crystal  symmetry  case  method  remark  highest Γ-point phonon frequency [1/cm]
BeCdZnMgSe4  I-4  -  PBEsol  without LO-TO splitting  480
intermetallic W2IrRu  I4/mmm  -  vdW-DF-cx  without LO-TO splitting  206
Co3Ge  I4/mmm  -  PBEsol  without LO-TO splitting  295
Al2GaPSb2  P3m1  -  r2SCAN  without LO-TO splitting  427
intermetallic Ba2IrCu  R3m  -0.75% (0001) biaxial strain  r2SCAN  without LO-TO splitting  193
YScAlN3  P3m1  -  LAK  without LO-TO splitting  681
cubic AlPt3  -  -1.6% (110) biaxial strain  HSE06  without LO-TO splitting  233
bismuth indate  Pna2_1  +2.4% (001) biaxial strain  PBEsol  without LO-TO splitting  551